With PBEsol at r²SCAN's lattice, we obtain for the Mg_Si-Mg_Si associate in beta-silicon nitride (P6₃/m) (charge state -2, C1 symmetry) (remark: the defect has a further local mode, which wasn't calculated; further local modes may be missing) an interatomic distance d_Mg–N from the defect Mg, averaged over 3 adjacent N atoms of 1.926 angstrom.